When a two-dimensional structure of titanium(IV) selenide (TiSe2) (bilayer, one layer rotated by 180°, Se directly above Ti) is calculated with optB88-vdW, the density of states within about 0.2 eV of the Fermi level is 0.219 states/eV per atom and the binding energy of the two layers is 0.346 J/m². We ran PBE+D3(BJ) on a two-dimensional structure of niobium(IV) sulfide (NbS2) and found that its density of states within about 0.2 eV of the Fermi level is 0.860 states/eV per atom.